- MgCd3SSe3 [Cm], (010)-oriented surface, 8.5 Å thick film: DFT-r2SCAN electron affinity (EA) 3.92 eV